Simulation summary

| Crystal | System | Theory | Remark | E(+3/+2) − EV, with EV of amorphous InGaZnO4 [eV] |
|---|---|---|---|---|
| C on O's site near the interface of amorphous SiO2 on amorphous InGaZnO4 | 1.7 Å into the amorphous InGaZnO4 from interface 1 | HISS | one site in one model; a metastable level in HSE06; includes a wider rearrangement of the stack; the same calculation in HSE06 missed its lab check | 2.27 |